Calculated properties

crystal	symmetry	method	result
tetragonal CrRb2F5	P4/mmm	r²SCAN	magnetic moment per atom 0.0 μ_B/atom
Pb3Hg3S4Se2	P3m1	vdW-DF3-opt2	volume per atom 31 Å3/atom